{"compound": "a single Cu adatom at a B step (with a triangular microfacet) of Mg(0001)", "method": "transition-state theory on RPBE with r2SCAN+rVV10's prefactor", "remark": "the same calculation in r2SCAN+rVV10 missed its lab check on barriers; the adatom is metastable, as it's lower once it enters or rearranges the surface", "single-path rate of adatom descent at the step via the hopping mechanism at 25 °C [s⁻¹]": 1.6e+08, "single-path rate of adatom descent at the step via the hopping mechanism at 100 °C [s⁻¹]": 1.1e+09, "single-path rate of adatom descent at the step via the hopping mechanism at 250 °C [s⁻¹]": 1e+10, "single-path rate of adatom descent at the step via the hopping mechanism at 400 °C [s⁻¹]": 3.5e+10}
{"compound": "a single Sb adatom at an A step (with a square microfacet) of Os(0001)", "method": "transition-state theory on RPBE with r2SCAN+rVV10's prefactor", "remark": "the same calculation in r2SCAN+rVV10 missed its lab check on barriers", "single-path rate of adatom descent at the step via the hopping mechanism at 25 °C [s⁻¹]": 9.5e+09, "single-path rate of adatom descent at the step via the hopping mechanism at 100 °C [s⁻¹]": 2.7e+10}
{"compound": "isolated In adatom at the B-type step (triangular microfacet) on Cu(111)", "method": "transition-state theory on PBEsol with r2SCAN+rVV10's prefactor", "remark": "the same calculation in r2SCAN+rVV10 missed its lab check on barriers", "single-path rate of adatom descent at the step via the hopping mechanism at 25 °C [s⁻¹]": 5e+06, "single-path rate of adatom descent at the step via the hopping mechanism at 100 °C [s⁻¹]": 5.6e+07, "single-path rate of adatom descent at the step via the hopping mechanism at 250 °C [s⁻¹]": 9e+08, "single-path rate of adatom descent at the step via the hopping mechanism at 400 °C [s⁻¹]": 4.1e+09}
{"compound": "single Cu adatom at a square-microfacet (A-type) step on the Hf(0001) surface", "method": "transition-state theory on RPBE with PBEsol's prefactor", "remark": "the same calculation in r2SCAN+rVV10 missed its lab check on barriers; the slab's magnetism may be an artefact", "single-path rate of adatom descent at the step via the hopping mechanism at 25 °C [s⁻¹]": 660, "single-path rate of adatom descent at the step via the hopping mechanism at 100 °C [s⁻¹]": 54000, "single-path rate of adatom descent at the step via the hopping mechanism at 250 °C [s⁻¹]": 8.4e+06, "single-path rate of adatom descent at the step via the hopping mechanism at 400 °C [s⁻¹]": 1.4e+08}
{"compound": "single Ir adatom at an A step (with a square microfacet) of fcc Co(111)", "method": "transition-state theory on r2SCAN+rVV10 with RPBE's prefactor", "remark": "this method missed its lab check on barriers", "single-path rate of adatom descent at the step via the hopping mechanism at 25 °C [s⁻¹]": 3e-10, "single-path rate of adatom descent at the step via the hopping mechanism at 100 °C [s⁻¹]": 7.3e-06, "single-path rate of adatom descent at the step via the hopping mechanism at 250 °C [s⁻¹]": 0.73, "single-path rate of adatom descent at the step via the hopping mechanism at 400 °C [s⁻¹]": 440}
{"compound": "isolated Rh adatom at the B-type step (triangular microfacet) on Pt(111)", "method": "transition-state theory on PBEsol", "remark": "the same calculation in r2SCAN+rVV10 missed its lab check on barriers; functionals disagree on its spin", "single-path rate of adatom descent at the step via the hopping mechanism at 25 °C [s⁻¹]": 0.81, "single-path rate of adatom descent at the step via the hopping mechanism at 100 °C [s⁻¹]": 270, "single-path rate of adatom descent at the step via the hopping mechanism at 250 °C [s⁻¹]": 200000, "single-path rate of adatom descent at the step via the hopping mechanism at 400 °C [s⁻¹]": 7.8e+06}
{"compound": "single Pt adatom at a close-packed step on vicinal Au(100)", "method": "transition-state theory on r2SCAN+rVV10", "remark": "this method missed its lab check on barriers; the search for paths was incomplete; the adatom is metastable, as it's lower once it enters or rearranges the surface; a saddle lies slightly off the traced path", "single-path rate of adatom descent at the step via the hopping mechanism at 25 °C [s⁻¹]": 3.3e-14, "single-path rate of adatom descent at the step via the hopping mechanism at 100 °C [s⁻¹]": 5.2e-09, "single-path rate of adatom descent at the step via the hopping mechanism at 250 °C [s⁻¹]": 0.0044, "single-path rate of adatom descent at the step via the hopping mechanism at 400 °C [s⁻¹]": 8.5}
{"compound": "single Bi adatom at a square-microfacet (A-type) step on the Ru(0001) surface", "method": "transition-state theory on r2SCAN+rVV10 with PBEsol's prefactor", "remark": "this method missed its lab check on barriers; the slab's magnetism may be an artefact", "single-path rate of adatom descent at the step via the hopping mechanism at 25 °C [s⁻¹]": 30000, "single-path rate of adatom descent at the step via the hopping mechanism at 100 °C [s⁻¹]": 970000, "single-path rate of adatom descent at the step via the hopping mechanism at 250 °C [s⁻¹]": 5.1e+07, "single-path rate of adatom descent at the step via the hopping mechanism at 400 °C [s⁻¹]": 4.6e+08}
{"compound": "a single Pd adatom at a close-packed step of Al(100)", "method": "transition-state theory on RPBE with r2SCAN+rVV10's prefactor", "remark": "the same calculation in r2SCAN+rVV10 missed its lab check on barriers", "single-path rate of adatom descent at the step via the hopping mechanism at 25 °C [s⁻¹]": 9.9e-07, "single-path rate of adatom descent at the step via the hopping mechanism at 100 °C [s⁻¹]": 0.0052, "single-path rate of adatom descent at the step via the hopping mechanism at 250 °C [s⁻¹]": 90, "single-path rate of adatom descent at the step via the hopping mechanism at 400 °C [s⁻¹]": 20000}
{"compound": "single Nb adatom at a square-microfacet (A-type) step on the Ir(111) surface", "method": "transition-state theory on r2SCAN+rVV10", "remark": "this method missed its lab check on barriers", "single-path rate of adatom descent at the step via the hopping mechanism at 25 °C [s⁻¹]": 9.9e-07, "single-path rate of adatom descent at the step via the hopping mechanism at 100 °C [s⁻¹]": 0.0051, "single-path rate of adatom descent at the step via the hopping mechanism at 250 °C [s⁻¹]": 86, "single-path rate of adatom descent at the step via the hopping mechanism at 400 °C [s⁻¹]": 19000}
{"compound": "isolated In adatom at the B-type step (triangular microfacet) on Ag(111)", "method": "transition-state theory on PBEsol with r2SCAN+rVV10's prefactor", "remark": "the same calculation in r2SCAN+rVV10 missed its lab check on barriers", "single-path rate of adatom descent at the step via the hopping mechanism at 25 °C [s⁻¹]": 2.9e+06, "single-path rate of adatom descent at the step via the hopping mechanism at 100 °C [s⁻¹]": 3.7e+07, "single-path rate of adatom descent at the step via the hopping mechanism at 250 °C [s⁻¹]": 6.8e+08, "single-path rate of adatom descent at the step via the hopping mechanism at 400 °C [s⁻¹]": 3.4e+09}
{"compound": "single Au adatom at a square-microfacet (A-type) step on the Pd(111) surface", "method": "transition-state theory on r2SCAN+rVV10 with PBEsol's prefactor", "remark": "this method missed its lab check on barriers; the slab's magnetism may be an artefact", "single-path rate of adatom descent at the step via the hopping mechanism at 25 °C [s⁻¹]": 41000, "single-path rate of adatom descent at the step via the hopping mechanism at 100 °C [s⁻¹]": 1.3e+06, "single-path rate of adatom descent at the step via the hopping mechanism at 250 °C [s⁻¹]": 6.9e+07, "single-path rate of adatom descent at the step via the hopping mechanism at 400 °C [s⁻¹]": 6.2e+08}
{"compound": "isolated Ag adatom at the B-type step (triangular microfacet) on Rh(111)", "method": "transition-state theory on RPBE with PBEsol's prefactor", "remark": "the same calculation in r2SCAN+rVV10 missed its lab check on barriers", "single-path rate of adatom descent at the step via the hopping mechanism at 25 °C [s⁻¹]": 850000, "single-path rate of adatom descent at the step via the hopping mechanism at 100 °C [s⁻¹]": 1.5e+07, "single-path rate of adatom descent at the step via the hopping mechanism at 250 °C [s⁻¹]": 3.9e+08, "single-path rate of adatom descent at the step via the hopping mechanism at 400 °C [s⁻¹]": 2.4e+09}